GGA-PBE run on TaSi₅C₃Ge₃ [P3m1] finished: density of states within about 0.4 eV of the Fermi level = 0.267 states/eV per atom